Calculated properties

[HSE06] SrAs₃ in C2/m: computed band gap = 0.39 eV
[r2SCAN] CsBa₂N₁₅ in Pnma: computed band gap = 4.35 eV